First-principles data

Within r²SCAN, a gallium–nickel defect pair (Ga_{Si}–Ni_{i}) in diamond cubic Si (Fd-3m) (in its lowest form at each charge) is found to have a lowest eigenvalue of the elastic dipole tensor in charge state -1, with the Fermi level at the VBM (positive for lattice expansion) of 3.1 eV, an intermediate principal component of the defect elastic dipole in charge state -1, Fermi energy at the valence-band maximum, positive for a defect that expands the host of 3.1 eV and a P_max(q = -1, E_F = E_VBM), largest eigenvalue of the elastic dipole tensor (positive = expansion) of 4.6 eV.

Within HSE06 ΔSCF on r²SCAN geometries, an antimony–vacancy defect pair (Sb_{Ge}–Va_{O}) in argutite (GeO2) (charge +1, atom: O with 2 Ge at 1.86 Å and 1 Sb at 2.03 Å, 2.0 Å from the defect) (remark: such values missed their lab check) is found to have a binding-energy shift of the O 1s photoemission peak from its position in the defect-free material of 0.21 eV.

A fluorine–fluorine defect pair (F_{O}–F_{O}) in ordered Hf0.5Zr0.5O2 (Pc) (polar orthorhombic phase, Hf and Zr in alternate (001) planes, charge +1, spin 1/2, on the O site with 1 Hf and 2 Zr at a mean 2.11 Å and the O site with 2 Hf and 1 Zr at a mean 2.11 Å, about C1 symmetry, nucleus: Zr with 7 O at 2.06 to 2.26 Å, 3.42 Å from the atom with the most spin) was studied in r²SCAN on HSE06 geometries (remark: this charge is never the stable one), where its local spin population from Voronoi analysis equals 0.027 electrons.

Within ωB97X-D3(BJ), the ligand redistribution SiH2ClCH3(g) + SiH4(g) → SiH3Cl(g) + SiH3CH3(g) is found to have a length of the first reactant's silicon–carbon bond undergoing reaction of 1.86 angstrom, a Si–C Mayer bond order in the first reactant (reacting bond) of 1.13, a Si partial charge in the first reactant (Hirshfeld scheme) of 0.35 e, a R_Si–H (reacting bond in reactant 2) of 1.48 angstrom, a Si–H Mayer bond order in the second reactant (reacting bond) of 0.96 and a Hirshfeld partial charge on the Si atom of the second reactant of 0.29 e.

Pt on Si's site in 4H-SiC (P63mc) (4H polytype, charge -2, spin 1, on the hexagonal site of Si, about C3v symmetry, nucleus: Si with 4 C at 1.80 to 1.90 Å, 3.1 Å from the atom with the most spin, mean of 3 alike) was studied in r²SCAN on HSE06 geometries (remark: the ground state is unsure), where its local spin population from Voronoi analysis equals 0.012 electrons.

Within optB88-vdW//rev-vdW-DF2, H2/H-covered γ-TiAl(110) (Al-terminated, 8.8 H/nm²) (1.37 nm² cell) (remark: the same calculation in rev-vdW-DF2 missed its lab check on clean surfaces) is found to have a binding energy to the surface (negative if bound) of -0.15 eV and an adsorption energy penalty vs. the clean surface (positive = weaker binding) of -0.09 eV.

An O atom (bonded to 1 In and 2 Ga; 3.67 Å from the defect) at interstitial H (charge -1; as a hydroxyl; nearest metals Ga at 2.5 Å, Ga at 2.5 Å, Ga at 2.6 Å, Ga at 2.6 Å and Ga at 3.0 Å) in amorphous InGaO_x (In/Ga = 1/5) was studied in HSE06 on r²SCAN geometries (remark: such values missed their lab check; a learned potential made the glass; metals trap two of the electrons, and in HSE06 such forms are almost never as stable as charge +1), where its oxygen-17 quadrupolar coupling C_Q equals 4.95 MHz.

Within DFT-LDA, the C54 TiSi2 (131) twin boundary with Mn substituting for Ti (2.74 solute atoms per nm², with a the shortest axis and c the longest) (remark: the functionals differ on the solute's moment) is found to have a Mn impurity moment of 0.00 μ_B.

Within TASK, O vacancy close to the Si(001)/HfO2 interface (2.7 Å into the amorphous HfO2 from interface 1, the upper (001) face of Si against HfO2) (remark: one site in one model; one charge is only metastable; a nearby site is lower; a lower state of another sort isn't counted; a lower structure may be missing; the same calculation in HSE06 missed its lab check) is found to have a defect level (+2/+1) above E_V of silicon of 1.59 eV and a defect level (+2/0) above E_V of silicon of 1.44 eV.

Substitutional copper on the aluminum site (Cu_{Al}) in ordered Ga0.875Al0.125As (F-43m) (an ordered alloy) was studied in DD-RSH-CAM, where its distance between Cu and its nearest neighbor As in the -1 charge state equals 2.42 angstrom, its Cu displacement from the ideal lattice site, charge state -1 equals 0.02 angstrom, its distance between Cu and its nearest neighbor As in the -2 charge state equals 2.37 angstrom and its Cu displacement from the ideal lattice site, charge state -2 equals 0.01 angstrom.

The reaction O-H* + O-Sn(NMe2)3* → (O)2Sn(NMe2)2* + HNMe2 (later ligand exchange; following O-H* + Sn(NMe2)4 → O-Sn(NMe2)3* + HNMe2; the grafted Sn is bonded to two O of the surface) on hydroxylated monoclinic HfO2(-111) with 2.3 terminal and 2.3 bridging OH/nm² (1.31 nm² cell) was studied in ωB97M-V//r²SCAN+rVV10 (remark: not checked against measurements), where its energy change of reaction to the separated products at the most favorable site identified equals 1.73 eV and its E_rxn, adsorbed final state, no desorption equals 0.90 eV.

An O atom (bonded to 3 In and 1 Ga; 3.30 Å from the defect) at an O vacancy holding one H (charge +1; as H on metal; the missing O was bonded to 1 In, 1 Ga and 1 Zn; nearest metals Zn at 1.8 Å, In at 2.0 Å, Ga at 2.5 Å, Ga at 3.3 Å and In at 3.7 Å) in amorphous InGaZnO4 cooled from the melt at 3 K/ps was studied in r²SCAN (remark: not checked against measurements; a learned potential made the glass; without the cell's charged background, about 0.2 eV higher per unit of positive charge; with the core hole its sign may differ), where its O 1s XPS binding energy shift (initial-state approximation) referenced to the mean of all O sites in the defect-free film equals -0.13 eV and its O 1s binding energy shift in the initial-state approximation, relative to the same atom without the defect equals 0.08 eV.